Computed values

r2SCAN run on S replacing Si at the (111) twin boundary in NiSi with the MnP structure, solute on the roomiest Si site, 1.14 nm² of boundary per solute atom (remark: not checked against measurements) finished: ΔE_seg from a substitutional site in bulk NiSi (negative = attractive) = -0.31 eV